atomic Si adsorbed on Si-terminated tetragonal MoSi2(112) precovered with 7.3 Si per nm², 1.24 nm² cell | rev-vdW-DF2 (remark: this method missed its lab check on clean surfaces; the surface itself rearranges; the layer rearranges into a lower form than its reference; the search may have missed a lower arrangement of the layer) | formation energy with SiH4(g) and H2(g) as reference states: 0.30 eV | change in E_ads with respect to the pristine surface (positive = less strongly bound): 0.48 eV
Mo(CH3)Cl3 on the (110) surface of molybdenum | rev-vdW-DF2 (remark: this method missed its lab check; a bond is so stretched that an adsorbate may be little more than its pieces) | E_f (vs. Mo(s), CH4(g), HCl(g), H2(g)): -4.27 eV